[GGA-PBEsol] In5Al2P4As3 in R3m, biaxially strained by +0.8% in the (0001) plane: elastic strain energy = 1.361 meV/atom, average in-plane stress (tensile positive) = 1.078 GPa
[r²SCAN] CuAgCoBr4 in I-4, +3% uniaxial strain along [110], other dimensions held: lowest optical phonon frequency at Γ (imaginary shown as negative) = 34.40 cm-1
[GGA-PBEsol] Ba4PoTe3 in Pm-3m, biaxially strained by +1.6% in the (001) plane: elastic strain energy = 5.273 meV/atom, average in-plane stress (tensile positive) = 1.189 GPa
[HSE] GeS2 (germanium disulphide) in I-42d, [110] axis strained uniaxially by -1.2% (remark: doubtful: the k-points may have missed a band edge, or a crossing of bands): computed energy band gap = 3.83 eV [measured: unstrained GeS2 (amorphous): optical gap 3.07 eV (298 K, Tauc gap)]